First-principles data

Compound & Space group & Method & Result \\
\hline
Ca2GaBi4 & I4/mmm & r2SCAN+rVV10 & shear elastic modulus 19.4 GPa; Young modulus 50.7 GPa; Poisson ratio (ν) 0.31; D_calc 7.65 g/cm^3; modulus of hydrostatic compression 43.7 GPa; universal anisotropy factor AU 0.66 \\
La4Mg3Rh2 & P2/m, #10 & r2SCAN meta-GGA & Im ε_inter at ħω = 0.5 eV 83; Im ε_inter at ħω = 0.75 eV 48; Im ε_inter at ħω = 1 eV 36; Im ε_inter at ħω = 1.25 eV 27; Im ε_inter at ħω = 1.5 eV 22; Im ε_inter at ħω = 2 eV 18 \\
La2FeAuN & P4/mmm, #123 & r2SCAN meta-GGA & resistivity × MFP, worst axis 22.5 ×10⁻¹⁶ Ω m² \\
Ca3Cr3N5 & P-1, #2 & r2SCAN meta-GGA & average Bader volume per Ca atom 12.9 Å3; average Bader volume per Cr atom 9.8 Å3; average Bader volume per N atom 15.6 Å3 \\
CaMn2Sb2 & P-3m1, #164 & r2SCAN+rVV10 & electric field gradient Vzz at Ca -0.12 ×10²¹ V/m²; ηQ(Ca) 0.00; absolute value of eQV_zz/h at the calcium nucleus 0.118 MHz; highest Ca NQR frequency 0.025 MHz; electric field gradient Vzz at Mn -1.13 ×10²¹ V/m²; ηQ(Mn) 0.00 \\
BaHgP2O7 & P-1, #2 & r2SCAN meta-GGA & average partial charge on barium by Bader partitioning 1.71 e; average partial charge on mercury by Bader partitioning 1.23 e; average partial charge on phosphorus by Bader partitioning 3.86 e; average partial charge on oxygen by Bader partitioning -1.52 e \\
LaCeSe3 & Pnma & r2SCAN+rVV10 & Se 4p PDOS per atom integrated over occupied states 4.6; centroid of the occupied Se 4p PDOS (E_VBM = 0) -2.89 eV \\
ZrNbB4 & Immm, #71 & r2SCAN meta-GGA & absorption cross section per particle volume (C_abs/V) for a small sphere immersed in water, 400 to 700 nm 19 μm²/μm³; absorption cross section per particle volume (C_abs/V) for a small sphere immersed in water, 700 to 1350 nm 5.0 μm²/μm³ \\